Simulation summary

Zn₅S₂Se₂Te (I4̄m2) (under uniaxial strain of +3% in the [001] direction) was studied in LDA, where its theoretical electronic band gap equals 0.9 eV.